According to HSE06, Si on C's site next to a vacancy of C in C in Fd-3m (charge -1, spin 1/2, about C2h symmetry, nucleus: C with 4 C at 1.53 to 1.55 Å, 2.47 Å from the atom with the most spin, mean of 4 alike) has a smallest-magnitude principal value of the ¹³C hyperfine tensor of 4.25 MHz, an intermediate-magnitude principal value of the ¹³C hyperfine tensor of 4.31 MHz, a largest-magnitude principal value of the ¹³C hyperfine tensor of 10.3 MHz and a core-polarization contribution to the ¹³C isotropic hyperfine coupling constant of -1.94 MHz.

According to HSE06, a C substitutional on Al complexed with a Hf substitutional on Al in alpha-alumina (charge +1, spin 1/2, about C3 symmetry, nucleus: C with 3 O at 1.39 Å, part of the defect and with the most spin) (remark: this charge is never the stable one) has a smallest-magnitude principal value of the ¹³C hyperfine tensor of 426 MHz, an intermediate-magnitude principal value of the ¹³C hyperfine tensor of 426 MHz, a largest-magnitude principal value of the ¹³C hyperfine tensor of 656 MHz and a core-polarization contribution to the ¹³C isotropic hyperfine coupling constant of -80.3 MHz.

According to HSE06, a Pt substitutional on Si in 3C-silicon carbide in F-43m (3C polytype, charge 0, spin 1, about Cs symmetry, nucleus: C with 3 Si at 1.84 to 1.88 Å and 1 Pt at 2.05 Å, 2.05 Å from the atom with the most spin) (remark: the ground state is unsure) has a smallest-magnitude principal value of the ¹³C hyperfine tensor of 0.65 MHz, an intermediate-magnitude principal value of the ¹³C hyperfine tensor of 5.29 MHz, a largest-magnitude principal value of the ¹³C hyperfine tensor of 28.8 MHz and a core-polarization contribution to the ¹³C isotropic hyperfine coupling constant of -11.3 MHz.